Computed values

## SiCl2F* ⟶ SiCl2* + F* on the Si-terminated ZrSi2(021) surface (c < a < b)
r²SCAN+rVV10//rev-vdW-DF2 results
remark: not checked against measurements
reaction energy for separately adsorbed reactants and products: -0.14 eV

## Ga_Hf near the a-HfO2/a-InGaZnO4 interface, layer: amorphous HfO2, distance from interface 2: 1.7 Å, bonded atoms: 6 O
HSE06 results
remark: one site in one model; a metastable level; this method missed its lab check
unrelaxed trap level (0 → -1, initial-state geometry) above the valence band top of amorphous InGaZnO4: 3.15 eV
reorganisation energy released in charge state -1 after vertical charge transition from 0: 1.58 eV
unrelaxed trap level (-1 → 0, initial-state geometry) above the valence band top of amorphous InGaZnO4: 0.43 eV
reorganisation energy released in charge state 0 after vertical charge transition from -1: 1.14 eV
ΔQ (0/-1): 5.0 amu^½ Å

## all-amorphous SiO2-on-InGaZnO4 stack, Si atom (bonded to 4 O at 1.58 to 1.63 Å; 3.0 Å from the defect's centre; 2.9 Å into the amorphous SiO2 from the interface) at an O vacancy with added F (charge +1; 5.7 Å into the amorphous SiO2 from the interface) in a stack
PBEsol ΔSCF on HSE06 geometries results
remark: atoms' shifts narrowly missed their lab check; one small model of the interface; the frozen core made Si's shifts 12% too large in test molecules
Si 2p binding energy shift relative to the average inside the defect-free amorphous SiO2: -0.06 eV
Si 2p core-level shift in the initial-state approximation, relative to the average for atoms inside the amorphous SiO2 in the absence of the defect: 0.03 eV
final-state relaxation component of the silicon 2p photoemission shift from the average line inside the amorphous SiO2 before the defect is introduced: -0.09 eV

## alpha-Al2O3, tantalum interstitial, N↑ − N↓ equivalent to 1 μB at q = 0 and 2 μB at q = -1, higher-lying local minimum at q = 0
HISS results
remark: one charge is never the lowest (negative U); the spin is unsure; from an extrapolated curve; such values missed their lab check
reorganization energy in charge state -1, from the optimized geometry of charge state 0: 2.64 eV

## amorphous multicomponent oxide with In, Ga and Zn cations in a mole ratio of 2:1:3, O atom (neighbours Zn at 1.92 Å (which has 4 O), In at 2.10 Å (6 O), In at 2.15 Å (6 O), In at 2.25 Å (6 O)), sample from quench run 1, no defects, structurally rearranged to lower energy, line broadening of 1 eV, absolute energy scale set by the measured peak of ZnO
r²SCAN with half a core hole results
remark: not checked against measurements; a learned potential made the glass
O K-edge absorption cross section at the 1st of 3 peaks: 1.15 Mb
σ_abs at O K-edge peak 2 of 3: 0.89 Mb
O K-edge XAS peak height (absolute cross section, 3rd of 3 peaks): 0.84 Mb

## diffusion of the pair of substitutional Cu and a vacancy on Rh sites along the Σ3 (111)[1-10] symmetric tilt grain boundary in CsCl-type RhAl
PBEsol results
remark: not checked against measurements
ΔE_seg (reference: same defect in bulk RhAl, negative = segregation favored): -1.01 eV

## HfO2 [Pca21], Zr on Hf's site next to Zr on Hf's site, charge -1, spin 1/2, about C1 symmetry, nucleus: Hf with 7 O at 2.05 to 2.21 Å, 3.4 Å from the atom with the most spin
HSE06 results
remark: hardly checked against measurements for such a metal; the electron may be partly the host's own; the isotropic part lacks core polarization
¹⁷⁷Hf A-tensor eigenvalue of smallest magnitude: -3.12 MHz
hafnium-177 hyperfine interaction tensor eigenvalue with the middle absolute value: -5.27 MHz
largest-magnitude principal value of the ¹⁷⁷Hf hyperfine tensor: -5.80 MHz

## complexation reaction [Ce(H2O)8]³⁺ + C4H4O5²⁻ = [Ce(C4H4O5)(H2O)6]⁺ + 2 H2O in water, ligand, in any protonation state: L-malate
ωB97M-V/SMD//B3LYP-D4 with no outer waters results
remark: this method missed its lab check; the method's mean absolute error on like measurements is 9.3 log units
log stability constant (log₁₀ K) at 25 °C: 14.2
standard reaction free energy ΔG° at 25 °C: -81.2 kJ/mol

## six-coordinated surface site of ScF3(100), reaction Sc(Me2amd)3* → Sc vacancy + Sc(Me2amd)3(g) (Me2amd = N,N'-dimethylacetamidinate) at a top Sc atom (originally bonded to 6 F), cell area 1.62 nm²
r²SCAN+rVV10 results
remark: not checked against measurements; a state may be metastable; includes a rearrangement of the surface; the vacancy's form may be peculiar to r2SCAN+rVV10
E_des of the etch product: 3.58 eV

## IrO2 [P42/mnm], Re migration by the vacancy mechanism, on Ir's site, paired with a vacancy of Ir
r²SCAN results
Bader charge on Re in the most stable configuration: 2.84 e
magnetic moment of Re in the lowest-energy state: 0 Bohr magnetons
relaxation volume Ω_rel of the lowest-energy state: -1.0 Å³
d_min(Re-O) in the lowest-energy configuration: 1.77 Å

## bare zinc-blende ZnS(110), C atom (bonded to H and 2 C; one of 3 alike) of intact adsorbed pyridine, adsorbed at a surface density of 0.82 × 10¹⁴ per cm²
PBEsol ΔSCF on r²SCAN+rVV10 geometries results
remark: its lab check passed, but had no case like this; less sure, as electrons probably drifted into a level that the hole pulls down
C 1s BE (vs. E_vac of the adsorbate-free surface, one-point calibration to experiment): 290.82 eV

## ZrO2(-111) (monoclinic, hydroxylated, 4.5 bridging OH/nm²), band of the Hf-Cl stretch of Cl bonded to Hf (one mode per cell) at the reacting site before the step O-HfCl3* + H2O → O-HfCl2(OH)* + HCl (earlier: HfCl4 binds at O-H and loses Cl as HCl), simulation cell of 1.3 nm²
rev-vdW-DF2 results
remark: not checked against measurements; less sure, as it couples to atoms that were held
integrated IR absorption intensity per cell, polarised along the surface normal: 11 km/mol

## amorphous indium-gallium oxide (1:1 In:Ga), In atom (bonded to 5 O; 3.55 Å from the defect) at an O vacancy (charge +2; the missing O was bonded to 3 Ga; nearest metals Ga at 2.0 Å, Ga at 2.2 Å, Ga at 2.3 Å, Ga at 3.2 Å and In at 3.5 Å)
r²SCAN results
remark: such values missed their lab check, which had only other elements; a learned potential made the glass
quadrupole coupling constant C_Q of ¹¹⁵In: 252 MHz
EFG asymmetry parameter η: 0.75

## gas-phase dissociative electron attachment e⁻ + TeH(NEt2) → Te(NEt2) + H⁻
CCSD(T)//ωB97X-D3(BJ) results
remark: not checked against measurements
thermochemical reaction threshold ΔE(0 K): 1.78 eV

## α-quartz SiO2, pair made of a tin substitutional on silicon and a sulfur substitutional on oxygen, charge -1, spin 1/2, about C1 symmetry, nucleus: S with 1 Si at 2.04 Å and 1 Sn at 2.49 Å, part of the defect, 2.49 Å from the atom with the most spin
HSE06 results
remark: the isotropic part lacks core polarization
isotropic ³³S hyperfine constant: 40.4 MHz
³³S anisotropic hf interaction constant b (A_parallel = a_iso + 2b): 31.2 MHz

## interstitial H near the interface of amorphous Al2O3 on ZnO(11-20), 2.3 Å into ZnO off interface 1, relaxed to 1 O bond(s) at charge +1 and to 2 Zn bond(s) at charge -1
HSE06 results
remark: one site in one model; one charge is only metastable; this method missed its lab check
(+1/-1) charge transition level above the VBM of amorphous Al2O3: 3.15 eV
(+1/-1) charge transition level below the CBM of amorphous Al2O3: 2.29 eV

## hydroxylated wurtzite ZnO(0001), with 5.6 bridging OH per nm², ordered monolayer of the silanetriol C10H7F17O3Si (O-H* + R-Si(OH)3 → O-Si(OH)2R* + H2O, R = 1H,1H,2H,2H-perfluorodecyl), 2.22 molecules per nm², 2 per cell
r²SCAN+rVV10 on rev-vdW-DF2 geometries results
remark: this kind of calculation missed its lab check; the polar slab has an unscreened field; such changes were mostly too negative; the silanes aren't cross-linked; protons moved, so the layer isn't quite the equation's product; includes a rearrangement of the surface
ΔWF upon coating (vacuum-level offset, band bending not included): 2.61 eV

## reaction Cu(acac)2* + H* → Cu(acac)* + Hacac* on Al-terminated θ-CuAl2(001) precovered with 16.4 H per nm², 1.83 nm² cell, Hacac: acetylacetone (enol), acac: acetylacetonate
harmonic transition-state theory on optB88-vdW//rev-vdW-DF2 results
remark: the same calculation in rev-vdW-DF2 missed its lab check on clean surfaces' barriers; the surface itself rearranges; the layer rearranges into a higher form than its reference, and a lower one may exist; may include a further rebuilding of the surface; only an estimate, as no saddle converged; may be too fast, as any rise to the separated fragments isn't counted; further bonds break past the saddle
log10 of the forward rate constant in s⁻¹ at 200 °C, per site at unit coverages: -7.5
log10 of the forward rate constant in s⁻¹ at 300 °C, per site at unit coverages: -3.8
log10 of the forward rate constant in s⁻¹ at 400 °C, per site at unit coverages: -1.2

## rs-GaN with 16.7 cation% Zn and 16.7 cation% Sn, no applied stress, one SQS realization with cell contents Ga32Zn8Sn8N48
r²SCAN+rVV10 results
effective coordination number of Ga: 5.7
mean bond length around Ga: 2.115 Å
effective coordination number of Sn: 6.0
mean bond length around Sn: 2.168 Å
effective coordination number of Zn: 5.7
mean bond length around Zn: 2.203 Å

## amorphous SiO2 between TiN(001) electrodes with 1.7 more O per nm², Ti atom (bonded to 5 N at 2.11 to 2.16 Å and 1 Si at 2.78 Å; 1.9 Å from the defect's centre; in the electrode's outer plane) at an O vacancy (1.9 Å into the amorphous SiO2 from the electrode's outer plane) in a stack
LAK ΔSCF on r²SCAN geometries results
remark: atoms' shifts narrowly missed their lab check; one small model of the interface
Ti 2p3/2 XPS peak position in binding energy (E_F = 0, calibrated to one measured peak): 455.33 eV
ΔE_B(Ti 2p) relative to the electrode-interior average without the defect: 0.36 eV

## borosilicate glass with four B to 15 Si (modelled as Si30B8O72), reaction Si-O + H2 → Si-H + H-O of one molecule with one Si-O bond, at one 1.63 Å bond picked as typical, with the attacked Si bonded to 4 O, and the leaving O to 2 Si at an angle of 124° to the bond
rev-vdW-DF2 on r²SCAN+rVV10 geometries results
remark: not checked against measurements; the glass is a bond-switching model
ΔE(free molecule + empty glass → pre-reaction complex): -0.13 eV

## H_i in low-density a-InGaZnO4 (ρ = 5.24 g/cm³), sample average, E_F set to the CBM, μ = ½E(H2)
r²SCAN results
remark: a learned potential made the glass; the activation energy is too high, to judge by measurements
sum of the lowest formation energy and the long-range migration barrier, charge +1: 0.10 eV

## P42/nmc tetragonal ZrO2 containing 3.12% aluminum and 3.12% vanadium on the metal sites, no applied stress, one SQS realization with cell contents Zr30AlVO64
r²SCAN+rVV10 results
remark: not checked against measurements
one third of the trace of the optical dielectric tensor: 5.10

## c-BN, B vacancy, charge state -3
PBEsol (partly with r²SCAN force constants) + T-matrix results
remark: not checked against measurements; the defect's scattering is probably a little low; a charged defect's resonance can depend on the cell's size; a lower structure may have been missed; this charge state may not be the stable one
frequency of the lowest phonon-scattering resonance, sharp or broad, determined from scattering phase shifts: 18 THz